Formula  Symmetry  Functional  Smallest first-neighbour distance of nickel [Å]  First-shell Ni bond distance (max.) [Å]
monoclinic Pt₂Ni₃Cu₅  C2/m  GGA-PBE  2.559  2.620
monoclinic Co₃Ni₃Sn₄S₄  Cm  GGA-PBEsol  2.144  2.177